DFT results

RPBE on rescaled PBEsol geometries gives a large monolayer island on the (111) surface of CoSi2 (fluorite-type, no reconstruction, T = 0 K Wulff shape from three step types: A (close-packed, square microfacet), B (close-packed, triangular microfacet), open along [11-2]) (remark: the same calculation in r2SCAN+rVV10 missed its lab check) an island aspect ratio (maximum width/minimum width) of 1.07, a ratio of total A-step length to island perimeter, LA/L_tot of 0.0 %, a B-step fraction of the island perimeter of 67 % and a relative contribution of open step edges parallel to [11-2] to the island's boundary length of 33 %.